magnesium telluride (R3m), at 1 GPa / PET-OMat-S (machine-learned potential) / orientation-averaged phonon thermal conductivity at 300 K 8.047 W/(m K) / κ$_{ph}$(300 K) perpendicular to the c axis 8.091 W/(m K) / c-axis κ$_{lat}$ at 300 K 7.958 W/(m K) / average lattice thermal conductivity of the isotopically pure crystal at 300 K 8.271 W/(m K)
LiGaGe-type lithium zinc antimonide / PET-OMat-S (machine-learned potential) / orientation-averaged phonon thermal conductivity at 300 K 1.551 W/(m K) / κ$_{ph}$(300 K) perpendicular to the c axis 1.400 W/(m K) / c-axis κ$_{lat}$ at 300 K 1.854 W/(m K) / average lattice thermal conductivity of the isotopically pure crystal at 300 K 1.556 W/(m K)
SrZn2P2 (P-3m1), at 3 GPa / PET-MAD-S 1.6 (machine-learned potential) / orientation-averaged phonon thermal conductivity at 300 K 12.31 W/(m K) / κ$_{ph}$(300 K) perpendicular to the c axis 13.57 W/(m K) / c-axis κ$_{lat}$ at 300 K 9.784 W/(m K) / average lattice thermal conductivity of the isotopically pure crystal at 300 K 13.33 W/(m K)
Cd$_2$SeS (P$\bar{4}$m2), 2 + 2 superlattice / r²SCAN (remark: doubtful: the k-mesh, or the interpolation on it, may be too coarse) / orientation-averaged phonon thermal conductivity at 300 K 7.854 W/(m K) / c-axis κ$_{lat}$ at 300 K 7.316 W/(m K) / average lattice thermal conductivity of the isotopically pure crystal at 300 K 8.038 W/(m K)